## Ba⁺ + H + 2e⁻ channel of gas-phase BaH electron ionization
PBE0-D3(BJ)//ωB97X-D3(BJ) results
remark: not checked against measurements
thermodynamic threshold (T = 0 K): 7.26 eV

## the gas-phase dissociative ionization e⁻ + Si(NC4H8) → Si⁺ + NC4H8 + 2 e⁻, ligand: pyrrolidino
PBE0-D3(BJ)//ωB97X-D3(BJ) results
remark: not checked against measurements
thermodynamic threshold (T = 0 K): 11.99 eV

## gas-phase negative ion formation via e⁻ + GeH2FCl → GeHFCl + H⁻
r2SCAN-D4//ωB97X-D3(BJ) results
remark: not checked against measurements
thermodynamic threshold (T = 0 K): 2.64 eV

## the gas-phase dissociative ionization e⁻ + Rh(EtCp)(C2H4)2 → Rh(EtCp)(C2H4) + C2H4⁺ + 2 e⁻
r2SCAN-D4//ωB97X-D3(BJ) results
remark: not checked against measurements
thermodynamic threshold (T = 0 K): 11.96 eV

## the gas-phase dissociative electron attachment e⁻ + CoF3 → CoF2⁻ + F
CCSD(T)//ωB97X-D3(BJ) results
remark: not checked against measurements; spin-contaminated
thermodynamic threshold (T = 0 K): 1.23 eV

## dissociative electron ionisation of isolated SiF(NH2) (products: SiF, NH2⁺, 2 e⁻)
CCSD(T)//ωB97X-D3(BJ) results
remark: not checked against measurements
thermodynamic threshold (T = 0 K): 15.75 eV

## gas-phase dissociative electron attachment e⁻ + SbCl2(OEt) → SbCl2⁻ + OEt
PBE0-D3(BJ)//ωB97X-D3(BJ) results
remark: not checked against measurements; a ground state's spin is unsure; a structure keeps a stray imaginary mode
thermodynamic threshold (T = 0 K): 1.13 eV

## dissociative attachment process e + CHCl2Br → H + CCl2Br⁻ in the gas phase
CCSD(T)//ωB97X-D3(BJ) results
remark: not checked against measurements
thermodynamic threshold (T = 0 K): 1.79 eV

## gas-phase ion-pair formation e⁻ + Ni(MeCp)H → NiH⁺ + MeCp⁻ + e⁻
ωB97M-V//ωB97X-D3(BJ) results
remark: not checked against measurements
thermodynamic threshold (T = 0 K): 9.63 eV

## the gas-phase ion-pair formation e⁻ + PF2Cl → PF2⁺ + Cl⁻ + e⁻
B2GP-PLYP-D3(BJ)//ωB97X-D3(BJ) results
remark: not checked against measurements
thermodynamic threshold (T = 0 K): 8.94 eV

## the gas-phase dissociative ionization e⁻ + Sn(OAc)2 → Sn(OAc) + OAc⁺ (rearranged) + 2 e⁻
r2SCAN-D4//ωB97X-D3(BJ) results
remark: not checked against measurements
thermodynamic threshold (T = 0 K): 11.92 eV

## gas-phase dissociative electron attachment e⁻ + CrO2HEt → CrO2Et + H⁻
PBE0-D3(BJ)//ωB97X-D3(BJ) results
remark: not checked against measurements; the double hybrid and the other functionals disagree
thermodynamic threshold (T = 0 K): 1.44 eV

## the gas-phase dissociative electron attachment e⁻ + SiH3(SH) → SiH3⁻ + SH
PBE0-D3(BJ)//ωB97X-D3(BJ) results
remark: not checked against measurements
thermodynamic threshold (T = 0 K): 2.33 eV

## Ca⁺ + I + 2e⁻ channel of gas-phase CaI electron ionization
CCSD(T)//ωB97X-D3(BJ) results
remark: not checked against measurements
thermodynamic threshold (T = 0 K): 8.78 eV

## gas-phase dissociative ionization e⁻ + MgCl(OSiMe3) → MgCl + OSiMe3⁺ (rearranged) + 2 e⁻
ωB97M-V//ωB97X-D3(BJ) results
remark: not checked against measurements
thermodynamic threshold (T = 0 K): 10.91 eV

## gas-phase dissociative ionization e⁻ + Ni(MeCp)H → Ni(MeCp)⁺ + H + 2 e⁻
r2SCAN-D4//ωB97X-D3(BJ) results
remark: not checked against measurements; a ground state's spin is unsure
thermodynamic threshold (T = 0 K): 9.57 eV